Simulation summary

crystal, symmetry, system, experiment, method, formation energy per atom [eV/atom]
trigonal NaBe4P3, "P-3m1, no. 164", -, -, r2SCAN+rVV10, -0.4
half-Heusler YAuSn, -, -, -, r2SCAN, -1.0
hexagonal LiBa2Cd2As3, "P63/mmc, no. 194", -, -, r2SCAN+rVV10, -0.9
marcasite-type OsTe2, -, -, -, r2SCAN+rVV10, -0.2
tetragonal ScTiGe, "P4/nmm, no. 129", -, -, r2SCAN, -0.8
hexagonal B2S3, "P63/m, no. 176", -, B2S3 (phase not stated): formation enthalpy = -252 kJ/mol (298 K), r2SCAN+rVV10, -0.5
KWO2N, P4mm, -, -, r2SCAN, -1.7
Sc3Ir3SnP2, P-6m2, -, -, r2SCAN, -0.9
tetragonal CrTiO5, "P4/n, no. 85", -, -, r2SCAN, -2.3
rhombohedral LuCl3, "R-3, no. 148", -, "LuCl3 (C2/m): formation enthalpy = -227.8 kcal/mol (298 K, solution calorimetry)", HSE06+D3, -2.5
tetragonal KRh2Sb2, "I4/mmm, no. 139", -, -, r2SCAN+rVV10, -0.5
hexagonal Na2LiSb, "P63/mmc, no. 194", -, -, PBE, -0.5
orthorhombic SbOCl, "Pnma, no. 62", -, "SbOCl (monoclinic, P21/c): formation enthalpy = -374 kJ/mol", r2SCAN+D4, -1.3
PbCdOCl2, P21/c, -, -, r2SCAN, -1.4
hexagonal BiNbS2, "P-6m2, no. 187", -, -, r2SCAN+rVV10, -1.0
monoclinic LuIn11P12S48, "P2, no. 3", nonmagnetic calculation, -, r2SCAN+rVV10, -0.5
rhombohedral K2Pb2Ge2O7, "R-3m, no. 166", -, -, r2SCAN, -1.7
trigonal Pb5Ta4O15, "P-3m1, no. 164", -, -, HSE06, -2.2
rutile-type MnF2, -, -, formation enthalpy = -190 kcal/mol (298 K), r2SCAN+U, -3.0
tetragonal VIrSn4, "I4/mcm, no. 140", -, -, PBEsol, -0.1
monoclinic P2TeO7, "P21, no. 4", -, "P2TeO7 (phase not stated): formation enthalpy = -1925.9 kJ/mol, or -1.9961 eV/atom (298 K)", r2SCAN+rVV10, -1.9
monoclinic PtO(SO4), "C2/c, no. 15", -, -, LDA, -1.1
orthorhombic Ti2B3, "Cmcm, no. 63", -, -, PBEsol, -1.0
orthorhombic Cd3SnP2S2, "Pmc21, no. 26", -, -, r2SCAN+rVV10, -0.5
monoclinic K2Cu2ZrS4, "C2/m, no. 12", -, -, r2SCAN+rVV10, -1.3
tetragonal BaPd2Bi2, "P4/nmm, no. 129", -, -, PBEsol, -0.7
tetragonal CsAu2Zn2, "I4/mmm, no. 139", -, -, r2SCAN+rVV10, -0.1
hexagonal NaInO2, "P63/mmc, no. 194", -, -, r2SCAN, -1.9
tetragonal Li2Sr2Hg, "I4/mmm, no. 139", -, -, r2SCAN, -0.2
orthorhombic Au5Cd, "Cmmm, no. 65", -, -, r2SCAN, -0.1
tetragonal Pd4Cu3In, "I4/mmm, no. 139", -, -, r2SCAN, -0.3
cubic Ba2CdBi, "Fm-3m, no. 225", -, -, r2SCAN, -0.7